Simulation summary

Compound  Symmetry  Case  Method  Remark  Top optical phonon [cm-1]
Mn5Al2  R-3m  -  GGA-PBEsol  doubtful; without LO-TO splitting  427
LiB  P63/mmc  -  PBEsol+SOC  without LO-TO splitting  1403
Sn2SSeTe2  P3m1  +1% isotropic strain within the (0001) plane  r2SCAN+D3(BJ)  without LO-TO splitting  271
Ta5Hg  P4/mmm  on the lattice of Zr5Hg  MACE-MPA-0 (machine-learned potential)  without LO-TO splitting  143